Relaxed structures from a DFT study of Si on Ga's site at the Sb core of the 90° Shockley partial in GaSb (F-43m)

They can include metastable forms and reference structures, such as a clean host or a free molecule. Learned potentials proposed many of the starting structures, and made any amorphous part.

The defect in the dipole's cell (Ga287Sb288Si, charge -1), relaxed in r2SCAN:
576
Lattice="21.2393 -21.3152 0.0118 23.7565 21.3152 -0.032 0 0 17.3492" pbc="T T T"
Sb 22.12 -18.214 0.032
Ga 24.595 -17.318 0.024
Sb 24.482 -14.663 0.015
Sb 16.968 -14.646 0.027
Ga 19.477 -13.757 0.026
Ga 26.948 -13.734 0.004
Sb 11.884 -11.122 0.035
Sb 19.44 -11.093 0.017
Ga 14.403 -10.205 0.005
Ga 21.949 -10.211 0.009
Sb 21.978 -7.55 0.005
Ga 31.875 -6.756 -0.004
Ga 16.979 -6.651 0.004
Ga 24.486 -6.659 -0.004
Ga 9.303 -6.627 0.025
Sb 9.213 -3.962 0.028
Sb 17.102 -3.989 -0.005
Sb 39.149 -4.024 0.027
Ga 4.144 -3.106 0.031
Ga 19.652 -3.109 -0.003
Sb 20.01 -0.461 -0.004
Sb 41.283 -0.465 0.035
Sb 38.336 3.04 0.017
Sb 22.853 3.105 -0.011
Sb 15.519 3.235 -0.003
Ga 33.08 3.896 0.044
Ga 25.381 4.007 -0.015
Ga 40.823 4.008 0.014
Ga 17.996 4.059 -0.005
Sb 33.098 6.59 0.016
Sb 18.065 6.692 -0.003
Sb 25.5 6.665 -0.009
Ga 28.024 7.542 -0.005
Ga 35.637 7.488 0.02
Ga 20.547 7.574 -0.011
Sb 20.568 10.222 -0.005
Sb 28.061 10.207 -0.002
Ga 15.604 11.059 0.011
Ga 23.055 11.116 -0.008
Ga 30.58 11.091 0.012
Sb 15.567 13.693 0.045
Sb 23.015 13.771 -0.003
Sb 30.554 13.761 0.001
Ga 18.019 14.641 0.002
Ga 25.509 14.656 -0.005
Sb 25.404 17.313 -0.004
Ga 20.367 18.196 0.008
Ga 34.336 -3.286 0.09
Sb 3.772 -0.451 0.119
Ga 1.228 0.443 0.064
Ga 8.604 0.425 0.086
Ga 38.744 0.376 0.117
Ga 14.947 0.676 0.341
Sb 34.87 -0.763 0.436
Ga 12.661 0.663 1.343
Sb 13.226 -3.866 2.007
Sb 11.88 3.154 2.025
Sb 30.626 -11.099 2.136
Ga 33.126 -10.279 2.149
Sb 33.112 -7.656 2.147
Ga 13.171 -6.555 2.101
Sb 28.286 -4.027 2.15
Ga 15.855 -3.048 2.142
Sb 31.067 -0.512 2.095
Sb 23.728 -0.445 2.143
Ga 26.285 0.453 2.082
Sb 26.638 3.102 2.141
Ga 29.212 3.955 2.143
Ga 7.034 4.051 2.128
Ga 14.29 4.15 2.13
Ga 9.418 7.59 2.094
Sb 18.392 -18.197 2.196
Ga 20.88 -17.298 2.2
Sb 20.752 -14.646 2.189
Sb 28.192 -14.625 2.155
Ga 15.653 -13.814 2.2
Ga 23.244 -13.761 2.181
Sb 15.649 -11.122 2.184
Sb 23.196 -11.106 2.174
Ga 10.624 -10.174 2.2
Ga 18.171 -10.216 2.189
Ga 25.685 -10.209 2.17
Sb 25.704 -7.558 2.165
Sb 10.634 -7.475 2.188
Sb 18.207 -7.541 2.19
Ga 35.578 -6.765 2.242
Ga 20.735 -6.661 2.177
Ga 28.197 -6.681 2.15
Sb 5.455 -3.971 2.206
Sb 20.861 -3.997 2.179
Ga 30.779 -3.167 2.152
Ga 23.388 -3.095 2.159
Ga 7.963 -3.025 2.24
Ga 37.937 -3.05 2.186
Sb 16.411 -0.433 2.241
Ga 18.901 0.447 2.195
Ga 42.51 0.466 2.173
Sb 34.296 2.951 2.243
Sb 4.598 3.097 2.182
Sb 19.148 3.103 2.166
Ga 36.95 3.777 2.194
Ga 21.644 4.005 2.161
Sb 36.896 6.512 2.189
Sb 29.297 6.633 2.154
Sb 21.76 6.662 2.159
Sb 14.352 6.759 2.161
Ga 31.843 7.495 2.196
Ga 16.845 7.569 2.166
Ga 24.26 7.563 2.159
Sb 16.85 10.201 2.174
Sb 24.301 10.223 2.162
Sb 31.868 10.192 2.178
Ga 19.323 11.104 2.161
Ga 26.807 11.115 2.164
Sb 19.279 13.751 2.159
Sb 26.784 13.778 2.166
Ga 21.754 14.65 2.168
Ga 29.293 14.679 2.173
Sb 21.642 17.303 2.165
Ga 24.115 18.194 2.163
Sb 23.775 20.852 2.189
Sb 35.541 -4.139 2.275
Sb 37.371 -0.443 2.26
Ga 5.091 0.454 2.265
Sb 7.681 -0.361 2.424
Ga 33.561 0.361 2.411
Sb 12.669 -0.382 3.873
Ga 12.078 -2.977 4.23
Ga 29.876 0.426 4.235
Si 38.915 0.393 4.243
Ga 10.675 4.107 4.224
Sb 10.659 6.736 4.247
Ga 26.961 -13.769 4.338
Sb 26.907 -11.123 4.333
Ga 29.388 -10.252 4.311
Ga 14.391 -10.167 4.338
Ga 21.952 -10.219 4.343
Sb 21.983 -7.56 4.339
Sb 29.379 -7.621 4.317
Sb 14.407 -7.472 4.309
Ga 31.878 -6.84 4.312
Ga 24.484 -6.66 4.331
Sb 31.881 -4.226 4.3
Sb 24.599 -4.004 4.325
Sb 39.194 -4.034 4.307
Ga 19.615 -3.086 4.344
Ga 27.103 -3.112 4.315
Sb 27.382 -0.459 4.296
Ga 22.531 0.455 4.347
Sb 30.439 3.047 4.336
Sb 15.437 3.1 4.273
Sb 22.867 3.107 4.324
Sb 8.209 3.225 4.331
Ga 17.922 3.987 4.327
Ga 25.395 4.005 4.311
Ga 40.88 3.989 4.343
Sb 18.034 6.642 4.331
Sb 25.514 6.671 4.319
Ga 20.521 7.542 4.326
Ga 35.633 7.489 4.34
Ga 13.13 7.605 4.329
Ga 28.039 7.558 4.316
Sb 13.12 10.227 4.328
Sb 20.554 10.196 4.325
Sb 28.086 10.232 4.325
Ga 15.617 11.056 4.348
Ga 23.042 11.097 4.331
Ga 30.61 11.139 4.336
Sb 23.006 13.753 4.333
Sb 30.618 13.829 4.333
Ga 18.048 14.631 4.33
Ga 25.498 14.642 4.333
Sb 25.385 17.297 4.333
Ga 20.403 18.197 4.344
Sb 22.131 -18.204 4.371
Ga 24.607 -17.308 4.364
Sb 16.977 -14.667 4.362
Sb 24.484 -14.658 4.351
Ga 19.486 -13.769 4.358
Sb 11.882 -11.122 4.362
Sb 19.445 -11.107 4.35
Ga 16.953 -6.612 4.356
Ga 9.387 -6.505 4.364
Sb 17.042 -3.938 4.363
Sb 9.412 -3.794 4.368
Ga 4.114 -3.119 4.364
Sb 3.767 -0.459 4.368
Sb 19.983 -0.439 4.416
Sb 41.415 -0.433 4.411
Ga 15.154 0.428 4.389
Ga 1.259 0.459 4.356
Sb 38.39 3.007 4.37
Ga 33.07 3.865 4.412
Sb 33.097 6.569 4.388
Sb 15.597 13.684 4.37
Ga 34.303 -3.294 4.46
Ga 8.794 0.658 4.699
Sb 33.873 -0.692 4.91
Ga 11.075 0.649 5.699
Sb 31.222 -0.655 6.227
Ga 30.755 -3.244 6.444
Sb 37.785 -0.461 6.413
Sb 11.822 3.139 6.372
Ga 9.432 7.578 6.436
Ga 20.885 -17.299 6.549
Sb 20.752 -14.645 6.533
Sb 28.192 -14.614 6.523
Ga 15.708 -13.752 6.524
Ga 23.246 -13.763 6.524
Sb 15.673 -11.08 6.503
Sb 23.194 -11.107 6.515
Sb 30.636 -11.1 6.477
Ga 10.623 -10.178 6.527
Ga 18.193 -10.202 6.515
Ga 25.683 -10.215 6.499
Ga 33.122 -10.239 6.507
Sb 25.7 -7.565 6.5
Sb 33.117 -7.613 6.507
Sb 10.632 -7.479 6.529
Sb 18.225 -7.539 6.506
Ga 20.748 -6.66 6.505
Ga 28.194 -6.701 6.487
Ga 13.166 -6.558 6.498
Sb 28.264 -4.057 6.485
Sb 5.427 -4.006 6.522
Sb 20.87 -4.002 6.498
Sb 13.213 -3.865 6.486
Ga 37.992 -3.151 6.476
Ga 7.923 -3.054 6.517
Ga 23.395 -3.101 6.494
Sb 23.737 -0.452 6.504
Ga 26.241 0.477 6.474
Sb 4.599 3.112 6.525
Sb 19.124 3.093 6.5
Sb 26.618 3.119 6.489
Ga 14.307 4.005 6.459
Ga 21.634 3.992 6.489
Ga 29.174 4 6.473
Ga 37.061 3.959 6.541
Ga 7.045 4.066 6.528
Sb 36.961 6.634 6.505
Sb 14.332 6.655 6.476
Sb 21.754 6.654 6.494
Sb 29.28 6.665 6.494
Ga 16.816 7.534 6.498
Ga 24.258 7.548 6.489
Ga 31.822 7.531 6.522
Sb 16.84 10.176 6.513
Sb 24.297 10.209 6.496
Sb 31.859 10.215 6.51
Ga 19.32 11.078 6.493
Ga 26.804 11.094 6.496
Sb 19.29 13.727 6.489
Sb 26.772 13.756 6.499
Ga 21.763 14.643 6.505
Ga 29.278 14.65 6.497
Sb 21.661 17.3 6.509
Ga 24.136 18.201 6.512
Sb 23.894 20.871 6.538
Sb 18.395 -18.194 6.565
Ga 35.606 -6.776 6.55
Sb 35.582 -4.144 6.587
Ga 15.806 -3.007 6.555
Sb 7.341 -0.437 6.622
Ga 4.862 0.449 6.578
Ga 18.672 0.451 6.577
Ga 42.63 0.488 6.562
Sb 34.531 3.05 6.591
Sb 16.069 -0.347 6.737
Ga 35.297 0.483 6.801
Sb 11.072 -0.414 8.208
Ga 30.116 0.44 8.482
Ga 29.415 -10.206 8.645
Sb 14.441 -7.521 8.645
Sb 39.205 -4.081 8.647
Ga 27.116 -3.096 8.646
Ga 11.709 -3.007 8.558
Sb 27.53 -0.455 8.571
Ga 38.929 0.437 8.611
Sb 30.473 3.083 8.612
Ga 10.688 4.086 8.559
Sb 10.65 6.713 8.604
Ga 13.133 7.558 8.64
Sb 13.125 10.185 8.643
Sb 22.137 -18.207 8.721
Ga 24.608 -17.308 8.706
Sb 24.495 -14.651 8.692
Sb 16.978 -14.634 8.704
Ga 19.488 -13.75 8.702
Ga 26.961 -13.717 8.679
Sb 11.882 -11.109 8.699
Sb 19.444 -11.088 8.692
Sb 26.923 -11.076 8.671
Ga 14.403 -10.2 8.675
Ga 21.953 -10.206 8.683
Sb 29.429 -7.562 8.655
Sb 21.981 -7.547 8.68
Ga 24.488 -6.656 8.669
Ga 31.922 -6.698 8.669
Ga 9.302 -6.625 8.699
Ga 16.978 -6.649 8.678
Sb 9.211 -3.961 8.703
Sb 17.098 -3.987 8.669
Sb 24.605 -3.995 8.665
Sb 31.969 -4.049 8.654
Ga 4.151 -3.109 8.712
Ga 19.647 -3.108 8.671
Sb 20.005 -0.46 8.671
Sb 41.413 -0.465 8.69
Ga 22.517 0.46 8.651
Sb 8.271 3.105 8.666
Sb 22.851 3.109 8.664
Sb 38.363 3.061 8.708
Sb 15.518 3.233 8.67
Ga 33.082 3.898 8.707
Ga 25.379 4.011 8.657
Ga 40.856 4.024 8.699
Ga 17.995 4.059 8.668
Sb 33.099 6.594 8.679
Sb 18.065 6.692 8.668
Sb 25.497 6.669 8.665
Ga 28.022 7.544 8.668
Ga 35.632 7.507 8.67
Ga 20.547 7.575 8.664
Sb 20.568 10.223 8.669
Sb 28.06 10.209 8.672
Ga 15.609 11.053 8.682
Ga 23.058 11.11 8.667
Ga 30.579 11.093 8.682
Sb 15.582 13.688 8.713
Sb 23.021 13.765 8.674
Sb 30.553 13.763 8.675
Ga 18.05 14.592 8.654
Ga 25.515 14.652 8.674
Sb 25.411 17.308 8.68
Ga 20.408 18.182 8.679
Ga 34.473 -3.259 8.804
Sb 3.813 -0.45 8.813
Ga 8.601 0.425 8.765
Ga 1.289 0.455 8.777
Ga 14.947 0.674 9.015
Sb 35.019 -0.677 9.25
Ga 12.66 0.661 10.016
Sb 37.602 -0.646 10.627
Sb 13.225 -3.864 10.682
Sb 31.078 -0.494 10.733
Sb 11.881 3.153 10.698
Sb 28.193 -14.624 10.831
Sb 23.201 -11.102 10.848
Sb 30.626 -11.1 10.81
Ga 33.126 -10.287 10.82
Ga 25.69 -10.204 10.843
Sb 33.111 -7.663 10.819
Sb 25.712 -7.552 10.836
Ga 28.206 -6.672 10.82
Ga 13.171 -6.553 10.775
Sb 28.299 -4.016 10.813
Ga 37.999 -3.259 10.838
Ga 30.796 -3.154 10.824
Ga 23.383 -3.093 10.829
Ga 15.854 -3.047 10.818
Sb 23.722 -0.443 10.816
Ga 26.275 0.459 10.752
Sb 19.148 3.106 10.84
Sb 26.635 3.105 10.812
Ga 21.643 4.009 10.836
Ga 29.211 3.958 10.816
Ga 7.037 4.052 10.806
Ga 14.29 4.147 10.804
Sb 29.296 6.635 10.826
Sb 36.884 6.561 10.841
Sb 21.758 6.667 10.836
Sb 14.353 6.757 10.835
Ga 9.419 7.588 10.768
Ga 16.847 7.564 10.838
Ga 24.26 7.564 10.835
Sb 16.852 10.196 10.847
Sb 24.3 10.223 10.841
Sb 31.866 10.196 10.848
Ga 19.325 11.102 10.84
Ga 26.807 11.113 10.841
Sb 19.28 13.749 10.844
Sb 26.784 13.776 10.847
Ga 21.758 14.638 10.844
Ga 24.117 18.193 10.845
Sb 18.393 -18.194 10.888
Ga 20.882 -17.295 10.883
Sb 20.754 -14.642 10.867
Ga 15.655 -13.798 10.871
Ga 23.247 -13.757 10.857
Sb 15.648 -11.109 10.856
Ga 10.622 -10.171 10.871
Ga 18.172 -10.21 10.862
Sb 10.633 -7.472 10.861
Sb 18.207 -7.537 10.864
Ga 35.587 -6.817 10.921
Ga 20.734 -6.659 10.85
Sb 5.456 -3.974 10.888
Sb 20.857 -3.995 10.852
Ga 7.964 -3.028 10.919
Sb 16.411 -0.432 10.917
Ga 18.901 0.449 10.872
Ga 42.519 0.469 10.881
Sb 34.281 3.002 10.93
Sb 4.603 3.097 10.865
Ga 36.93 3.851 10.856
Ga 31.841 7.501 10.863
Ga 29.294 14.676 10.851
Sb 21.647 17.29 10.85
Sb 23.783 20.853 10.871
Sb 35.558 -4.19 10.994
Ga 5.104 0.455 10.963
Sb 7.69 -0.363 11.11
Ga 33.541 0.425 11.143
Sb 12.669 -0.382 12.549
Ga 12.079 -2.978 12.906
Ga 29.886 0.426 12.894
Sb 15.437 3.101 12.949
Ga 10.677 4.103 12.899
Sb 10.658 6.731 12.921
Ga 24.604 -17.31 13.043
Sb 16.967 -14.656 13.034
Sb 24.48 -14.661 13.026
Ga 19.478 -13.765 13.031
Ga 26.958 -13.772 13.014
Sb 11.881 -11.113 13.035
Sb 19.443 -11.104 13.023
Sb 26.903 -11.126 13.007
Ga 29.385 -10.257 12.986
Ga 14.391 -10.162 13.013
Ga 21.951 -10.219 13.016
Sb 21.983 -7.56 13.01
Sb 29.373 -7.625 12.989
Sb 14.408 -7.468 12.984
Ga 31.873 -6.854 12.986
Ga 24.484 -6.659 13.001
Ga 16.953 -6.61 13.031
Ga 9.389 -6.51 13.042
Sb 31.871 -4.239 12.968
Sb 24.597 -4.003 12.99
Sb 17.042 -3.937 13.038
Sb 9.414 -3.798 13.045
Ga 4.11 -3.12 13.044
Ga 19.616 -3.085 13.019
Ga 27.1 -3.108 12.975
Sb 27.386 -0.455 12.957
Sb 41.222 -0.467 12.976
Ga 38.644 0.438 12.973
Ga 22.534 0.456 13.024
Sb 22.867 3.108 12.999
Sb 30.434 3.051 13.011
Sb 38.313 3.088 13.013
Sb 8.212 3.222 13.007
Ga 17.923 3.988 13.003
Ga 25.396 4.005 12.987
Ga 40.834 3.998 13.009
Sb 18.034 6.642 13.007
Sb 25.515 6.67 12.996
Ga 20.519 7.547 13.005
Ga 35.626 7.502 13.018
Ga 13.129 7.598 13.002
Ga 28.041 7.556 12.993
Sb 13.117 10.218 13.002
Sb 20.549 10.202 13.01
Sb 28.087 10.23 13.002
Ga 15.617 11.033 13.024
Ga 23.04 11.098 13.01
Ga 30.612 11.137 13.011
Sb 23.001 13.754 13.017
Sb 30.62 13.826 13.01
Ga 18.039 14.617 13.023
Ga 25.493 14.642 13.012
Sb 25.379 17.297 13.016
Ga 20.389 18.196 13.013
Sb 22.128 -18.209 13.051
Sb 39.185 -4.051 13.053
Sb 3.75 -0.461 13.054
Sb 19.985 -0.438 13.092
Ga 15.154 0.428 13.065
Ga 1.233 0.45 13.053
Ga 33.052 3.899 13.106
Sb 33.087 6.592 13.061
Sb 15.596 13.656 13.057
Ga 34.289 -3.304 13.153
Ga 8.799 0.657 13.381
Sb 33.797 -0.703 13.566
Ga 11.08 0.649 14.379
Sb 31.183 -0.686 14.902
Sb 11.825 3.139 15.048
Sb 28.234 -4.069 15.149
Ga 30.723 -3.281 15.113
Ga 26.257 0.472 15.149
Ga 14.308 4.007 15.135
Ga 9.427 7.568 15.11
Sb 18.35 -18.208 15.219
Ga 20.85 -17.315 15.214
Sb 20.735 -14.658 15.205
Sb 28.188 -14.62 15.197
Ga 15.698 -13.75 15.201
Ga 23.231 -13.774 15.197
Sb 15.671 -11.078 15.178
Sb 23.184 -11.117 15.189
Sb 30.626 -11.113 15.151
Ga 33.112 -10.257 15.18
Ga 10.626 -10.184 15.21
Ga 18.192 -10.201 15.19
Ga 25.673 -10.225 15.173
Sb 25.687 -7.575 15.171
Sb 33.097 -7.636 15.183
Sb 10.635 -7.484 15.208
Sb 18.226 -7.538 15.18
Ga 35.583 -6.803 15.223
Ga 20.749 -6.66 15.179
Ga 28.181 -6.714 15.159
Ga 13.167 -6.559 15.175
Sb 5.428 -4.008 15.198
Sb 20.874 -4.002 15.171
Sb 13.215 -3.866 15.162
Ga 7.923 -3.055 15.192
Ga 23.4 -3.101 15.166
Ga 37.919 -3.132 15.203
Ga 15.808 -3.007 15.232
Sb 23.748 -0.453 15.178
Sb 37.609 -0.475 15.21
Ga 42.436 0.446 15.186
Sb 4.599 3.108 15.199
Sb 19.124 3.093 15.176
Sb 26.619 3.116 15.165
Ga 21.635 3.991 15.165
Ga 29.174 3.995 15.155
Ga 37.026 3.977 15.213
Ga 7.044 4.061 15.202
Sb 36.947 6.646 15.186
Sb 14.331 6.656 15.152
Sb 21.754 6.654 15.169
Sb 29.283 6.661 15.172
Ga 16.816 7.532 15.176
Ga 24.259 7.548 15.166
Ga 31.822 7.535 15.207
Sb 16.838 10.173 15.195
Sb 24.297 10.209 15.173
Sb 31.86 10.217 15.19
Ga 19.312 11.089 15.18
Ga 26.804 11.093 15.172
Sb 19.272 13.74 15.193
Sb 26.772 13.755 15.174
Ga 29.278 14.648 15.173
Ga 21.746 14.652 15.182
Sb 21.635 17.308 15.19
Ga 24.11 18.206 15.184
Sb 23.765 20.866 15.187
Sb 35.536 -4.185 15.277
Sb 7.338 -0.439 15.299
Ga 4.858 0.446 15.253
Ga 18.673 0.452 15.253
Sb 34.498 3.067 15.261
Sb 16.07 -0.346 15.413
Ga 35.108 0.473 15.499
Sb 11.075 -0.416 16.884
Ga 11.71 -3.009 17.233
Sb 27.545 -0.462 17.25
Ga 30.135 0.431 17.181
Ga 10.689 4.087 17.234
Sb 26.904 -11.096 17.346
Ga 29.392 -10.236 17.319
Sb 29.39 -7.601 17.33
Sb 14.442 -7.525 17.321
Sb 31.878 -4.13 17.322
Sb 24.604 -3.997 17.34
Ga 27.116 -3.103 17.326
Ga 22.524 0.456 17.325
Sb 8.273 3.104 17.34
Sb 30.475 3.077 17.293
Sb 10.649 6.713 17.279
Ga 13.132 7.56 17.316
Sb 13.122 10.186 17.32
